Formula; Symmetry; Method; Remark; Magnetization M [μB/atom]
NbCoP2; P-6m2, #187; GGA-PBEsol; -; 0.0
SrCaNi2P2; P-6m2, #187; r²SCAN; -; 0.0
BaHgSbF; P4/nmm; r²SCAN+rVV10; -; 0.0
NbRe2; P-3m1, #164; r²SCAN; -; 0.0
Cd2GeS4; I-42m; r²SCAN+rVV10; -; 0.0
Na2(BF4)F; I41/amd, #141; r²SCAN+rVV10; -; 0.0
KPtTl; Pnma; r²SCAN; -; 0.0
Ba3Br4Cl4; C2/m, #12; r²SCAN+rVV10; -; 0.0
NaAgTe6; Pm-3m, #221; r²SCAN+rVV10; -; 0.0
KSbP2S6; Pc, #7; r²SCAN; -; 0.0
LaRh2Ga2; P4/nmm, #129; r²SCAN; -; 0.0
orthorhombic lanthanum tantalate; -; HSE; -; 0.0
NiPdZn2; I4/mmm, #139; GGA-PBEsol; -; 0.0
Sr7Ag2Al12O24; R3m, #160; r²SCAN; -; 0.0
CsAgCdTe2; P21/c, #14; r²SCAN+rVV10; -; 0.0
KSm2Hg2Tl; P4/mmm; r²SCAN; "4f moments left out; the magnetic order is undecided"; 0.0
TiSiS; I4/mmm, #139; GGA-PBEsol; -; 0.0
ThAu2; P6/mmm, #191; r²SCAN; -; 0.0
LuNbO4; I41/amd; HSE; -; 0.0
AgAlSn2P4; I-4, #82; r²SCAN+rVV10; -; 0.0
KAlSi; Cmcm; r²SCAN; -; 0.0
Ga2BAs3O12; C2, #5; HSE; -; 0.0
SnCSb; P-3m1, #164; r²SCAN+rVV10; -; 0.0